First-principles data

compound & space group & theory & shear modulus [GPa] & Young's modulus [GPa] \\
\hline
RbYMnTe3 & Cmcm & r2SCAN+rVV10 & 13 & 34 \\